{"compound": "reaction Mo(PhMe)* → Mo* + PhMe* on Mo(110)", "method": "harmonic transition-state theory on optB88-vdW//rev-vdW-DF2", "remark": "the same calculation in rev-vdW-DF2 missed its lab check on barriers; an adsorbate's ring lies on the surface, and has nearly left its metal", "200 °C forward rate constant, log10(k/s⁻¹)": 9.5, "300 °C forward rate constant, log10(k/s⁻¹)": 10.2, "400 °C forward rate constant, log10(k/s⁻¹)": 10.6}
{"compound": "Co", "space_group": "P63/mmc", "system": "step along [-12-10] on the (10-10) surface, unreconstructed, terrace ending in a close pair of planes, one layer high, from the vicinal (20-21) surface with terraces 7.9 Å wide, lowest-energy edge termination in PBEsol, whose least coordinated atom is Co with 8 neighbours", "method": "r²SCAN+rVV10 on rescaled PBEsol geometries", "remark": "this method missed its lab check", "step formation energy E_step per unit cell along the step [meV]": 319, "E_step per unit length [meV/Å]": 129.4}
{"compound": "the reaction CH2C(C)CH2* → CH2CC* + CH2* on Al-terminated Ni2Al3(10-11)", "method": "RPBE//rev-vdW-DF2", "remark": "not checked against measurements", "ΔE_rxn (species adsorbed separately) [eV]": 0.22}
{"compound": "sapphire (Al2O3)", "system": "defect pair of C at the O position and Mg at the Al position, charge -1, spin 1, about C1 symmetry, nucleus: Al with 5 O at 1.87 to 2.01 Å and 1 C at 1.90 Å, 1.9 Å from the atom with the most spin", "method": "HSE", "remark": "the isotropic part lacks core polarization", "principal ²⁷Al hyperfine coupling of smallest magnitude [MHz]": -23.7, "intermediate-magnitude principal component of A(²⁷Al) [MHz]": -27.3, "largest-magnitude principal value of the ²⁷Al hyperfine tensor [MHz]": -28.5}
{"compound": "clean Rh(111) surface after uptake of 24.1 F atoms/nm²", "system": "removal of one surface atom as RhF(g), 0.75 nm² surface cell", "method": "r²SCAN+rVV10", "remark": "not checked against measurements; a rebuilt layer, which a real surface needn't reach; an upper bound; r2SCAN+rVV10's magnetism here may be an artefact", "ΔE_removal at the most favorable site found, with any ligands drawn from the surface [eV]": 6.02}
{"compound": "the gas-phase protolysis NbBr5 + (CH3)3CNH2 → Nb((CH3)3CNH)Br4 + HBr", "method": "PBE0-D3(BJ)//ωB97X-D3(BJ)", "remark": "the same calculation in ωB97M-V missed its lab check on activation energies", "ΔH‡ (298 K, singlet path, vs. separated reactants) [kJ/mol]": 29.1}
{"compound": "single Pd dopant replacing a host atom 4.7 Å under the Al(111) surface", "method": "rev-vdW-DF2", "remark": "this method missed its lab check on pure metals", "substitutional energy of Pd at the Al site (μ_Pd and μ_Al from the pure solids) [eV]": -1.45}
{"compound": "amorphous Ga2O3", "system": "O atom (bonded to 3 Ga at 1.83 to 2.26 Å), defect-free, quenched sample 6", "method": "r²SCAN", "remark": "such values missed their lab check; a learned potential made the glass", "¹⁷O quadrupolar coupling constant C_Q [MHz]": 5.33, "EFG asymmetry parameter η": 0.82}
{"compound": "Cu on Si's site near the interface of pseudomorphic Si0.75Ge0.25 on Si(001)", "system": "2.0 Å deep in Si0.75Ge0.25, measured from interface 1, 4-fold coordinated by Si", "method": "HSE", "remark": "one site in one model; one charge is only metastable", "defect transition level (+1/0) above EV of Si0.75Ge0.25 [eV]": -0.05, "conduction band minimum of Si0.75Ge0.25 minus the (+1/0) charge transition level [eV]": 0.96, "ε(+1/0) − E_VBM, Si [eV]": 0.21, "thermodynamic transition level (+1/0), energy below the conduction band minimum of Si [eV]": 0.92, "defect transition level (-2/-3) above EV of Si0.75Ge0.25 [eV]": 1.08, "conduction band minimum of Si0.75Ge0.25 minus the (-2/-3) charge transition level [eV]": -0.16}
{"compound": "(Sr, Hf) co-substituted perovskite BaTiO3 (2 Sr on Ba sites and 2 Hf on Ti sites per 8 formula units)", "system": "one SQS realization, zero-stress geometry, s.g. Cm", "method": "r²SCAN+rVV10", "remark": "not checked against measurements", "average distance from Sr to its bonded neighbors [Å]": 2.795, "minimum bond length around Sr [Å]": 2.674, "effective CN of Sr atoms": 11.4, "largest deviation of Sr from its ideal lattice site [Å]": 0.18, "average distance from Ba to its bonded neighbors [Å]": 2.858, "minimum bond length around Ba [Å]": 2.772}
{"compound": "H interstitial in low-density amorphous InGaZnO4 (4.75 g/cm³)", "system": "number of atoms: 168, sample index: 4", "method": "DD-PBE0", "remark": "a learned potential made the glass; the activation energy is too high, to judge by measurements", "long-range Em from the lowest-energy site in the +1 charge state [eV]": 1.28}
{"compound": "HfO2/SiO2 on Si0.75Ge0.25(001) pseudomorphically strained to Si", "system": "O atom (bonded to 2 Si at 1.61 to 1.63 Å with an angle of 147°; 2.5 Å from the defect's centre; 1.0 Å into the amorphous SiO2 from the Si0.75Ge0.25/SiO2 interface at the channel's upper face) at an O vacancy with added F (charge +1; at the Si0.75Ge0.25/SiO2 interface at the channel's upper face) in a stack", "method": "PBEsol ΔSCF on HSE06 geometries", "remark": "atoms' shifts narrowly missed their lab check; one small model of the interface; the alloy is an ordered stand-in", "change in the same atom's O 1s binding energy on introducing the defect [eV]": 0.57, "O 1s binding-energy shift excluding final-state screening, vs. the same atom with no defect [eV]": 0.73, "final-state relaxation contribution to the O 1s BE shift vs. the same atom with no defect [eV]": -0.16}